Calculated properties

Q: What does PBEsol give for RhCo in P-6m2?
A: The lattice parameter along the a axis is 2.619 Å and the lattice parameter c is 4.135 Å.

Q: What does HSE06 give for the (10-11) surface plane of trilithium bismuthide (Li3Bi) in P6_3/mmc (slab thickness = 11.2 Å)?
A: The computed minimum direct band gap is 1.131 eV.

Task: estimate the r²SCAN+D3(BJ) result for the (100) surface of SnP in I4mm (11.5 Å film).
Answer: vacuum work function 4.84 eV

Q: What does revPBE+D3(BJ) give for In4Sb3P in P-43m?
A: The ΔEf is 0.00 eV/atom.

Q: What does rVV10 give for Cu2Al3 in P-3m1?
A: The electronic DOS in a window of about ±0.4 eV centered on the Fermi energy is 0.275 states/eV per atom.

Q: What does PBEsol give for the (110) surface plane of YPtZn in I4mm (slab thickness = 12.4 Å)?
A: The average distance from each atom to its closest neighbor is 2.725 Å, the distance between the top and bottom atomic planes of the slab is 10.23 Å and the smallest interatomic separation is 2.568 Å.

Q: What does r2SCAN give for neutral antisite Mo on the Te sublattice (next to 3 Re) in MoRe3S4Te4 in R3m (48-atom cell, chemical potentials of the pure elements)?
A: The E_f is 2.99 eV.

Q: What does BLYP+D3 give for GaAl3Sb4 in R3m?
A: The computed minimum direct band gap is 0.624 eV.

Task: estimate the r²SCAN+D4 result for a 2D form of InSbSe3 in R3m (number of layers: 1).
Answer: me* 0.15 m₀

Task: estimate the optB88-vdW result for Sn substituting for Tl (next to 1 As and 3 P) in TlAlPAs in R3m (1 in 8) (remark: doubtful: it includes the strain energy of another functional's geometry).
Answer: energy of substitution -0.28 eV

Task: estimate the PET-OMat-S (machine-learned potential) result for Ga2AlP2As in Imm2.
Answer: Hill shear modulus 45.16 GPa, Hill-averaged Young's modulus 112.1 GPa, νH 0.241, HV (empirical estimate) 6.818 GPa, polycrystalline longitudinal elastic wave velocity vl 5.858 km s⁻¹ and isotropic aggregate VS 3.421 km s⁻¹

Task: estimate the PBE result for the (001) surface plane of HfTa2C3 in Immm (slab thickness = 4.8 Å).
Answer: vacuum work function 4.28 eV

Task: estimate the r²SCAN+D3(BJ) result for HfZrGeSi3N8 in Pm.
Answer: average high-frequency dielectric constant 5.319 and long-wavelength refractive index n∞ averaged over polarisation directions 2.306

Q: What does PBE give for a neutral Hf vacancy in HfTiN in Pmn21 (24-atom cell)?
A: The average outward movement of the atoms coordinating the defect site is 0.041 Å and the maximum change in position of a host atom is 0.134 Å.

Q: What does LDA give for the (11-20) surface plane of yttrium hypocarbide electride (slab thickness = 5.4 Å) (remark: doubtful: it includes the strain energy of another functional's geometry)?
A: The surface energy per unit area is 1.55 J/m^2.

Q: What does PBE give for a neutral H interstitial in GeSi7 in R3m (biaxially strained by +1% in the (0001) plane ({111} in cubic notation), cell of 32 atoms, elemental reference states) (remark: doubtful: it includes the strain energy of another functional's geometry)?
A: The E_f is 1.59 eV.